* orthorhombic TiNbZnSn (Pmmm), Sb_{Sn}, 1/8 substitution: PET-OMat-S (machine-learned potential) substitutional energy 0.16 eV
* G-phase MnAl12, Cd_{Al}, 1/24 substitution: OFR2 (remark: doubtful: it includes the strain energy of another functional's geometry) substitutional energy 0.71 eV
* Y3PtGa3 (P-1), Zn substituting for Ga (next to 1 Ga and 3 Pt), 1 in 12: r²SCAN substitutional energy 0.64 eV
* Ga3Al3PAs5 (Pmm2), Hg substituting for Ga (next to 3 As and 1 P), 1 in 6: LDA (remark: doubtful) substitutional energy 1.48 eV